First-principles data

With LAK on r2SCAN geometries, we obtain for a Zn atom (bonded to 5 O; 3.79 Å from the defect) at interstitial H (charge -1; as H on metal; nearest metals In at 1.8 Å, Zn at 1.8 Å, Zn at 2.8 Å, Zn at 2.9 Å and Zn at 3.0 Å) in indium zinc oxide (amorphous, 1 In per 5 Zn) (remark: such values missed their lab check; a learned potential made the glass; usually not the lowest form at this charge) a ⁶⁷Zn quadrupolar coupling constant C_Q of 34.2 MHz.

With hybrid DFT (HSE06), we obtain for Au on Ta's site in ferroelectric LiTaO3 (R3c) (remark: spin-orbit coupling matters here, and is left out; less sure for a partly filled d or f shell; a charge may not be stable; the host's gap is unsure) a trap level Et − Ev (2−/3−) of 3.50 eV, a trap depth Ec − Et (2−/3−) of 1.92 eV, a trap level Et − Ev (3−/4−) of 3.55 eV and a trap depth Ec − Et (3−/4−) of 1.88 eV.